Computed values

*CH2CHCO + *O → *CHCHCO + *OH on Ru(0001) by harmonic transition-state theory on r2SCAN+rVV10//rev-vdW-DF2 (remark: the same calculation in rev-vdW-DF2 missed its lab check on barriers) => log₁₀(k1/s⁻¹), forward step, per site with θ = 1 for each adsorbed reactant, T = 200 °C -2.9, log₁₀(k1/s⁻¹), forward step, per site with θ = 1 for each adsorbed reactant, T = 300 °C 0.0, log₁₀(k1/s⁻¹), forward step, per site with θ = 1 for each adsorbed reactant, T = 400 °C 2.0, log₁₀(k_−1/s⁻¹), reverse step, per site with θ = 1 for each reacting adsorbate, T = 300 °C 2.9
the reaction BHF2* → BHF* + F* on Mo(110) by harmonic transition-state theory on rev-vdW-DF2 (remark: this method missed its lab check on barriers) => log10 of the forward rate coefficient in s⁻¹ at 200 °C 9.9, log10 of the forward rate coefficient in s⁻¹ at 300 °C 10.5, log10 of the forward rate coefficient in s⁻¹ at 400 °C 10.9, log₁₀(k_−1/s⁻¹), reverse step, per site with θ = 1 for each reacting adsorbate, T = 300 °C 7.1, log10 of the reactive sticking probability at 300 °C 0.0
the reaction cyclo[C(CH2)CHCHCHCH]* → cyclo[C(CH)CHCHCHCH]* + H* on Ir(211) by harmonic transition-state theory on r2SCAN+rVV10//rev-vdW-DF2 (remark: the same calculation in rev-vdW-DF2 missed its lab check on barriers) => log10 of the forward rate coefficient in s⁻¹ at 200 °C 5.5, log10 of the forward rate coefficient in s⁻¹ at 300 °C 6.7, log10 of the forward rate coefficient in s⁻¹ at 400 °C 7.6, log₁₀(k_−1/s⁻¹), reverse step, per site with θ = 1 for each reacting adsorbate, T = 300 °C 6.4, log10 of the reactive sticking probability at 300 °C 0.0
reaction Rh(cod)(Cp)* + O* → Rh(cyclo[CCHCHCHCH])(cod)* + OH* on Rh(111), cod: 1,5-cyclooctadiene by harmonic transition-state theory on RPBE//rev-vdW-DF2 => log₁₀(k1/s⁻¹), forward step, per site with θ = 1 for each adsorbed reactant, T = 200 °C 1.5, log₁₀(k1/s⁻¹), forward step, per site with θ = 1 for each adsorbed reactant, T = 300 °C 3.5, log₁₀(k1/s⁻¹), forward step, per site with θ = 1 for each adsorbed reactant, T = 400 °C 5.0, log₁₀(k_−1/s⁻¹), reverse step, per site with θ = 1 for each reacting adsorbate, T = 300 °C -3.2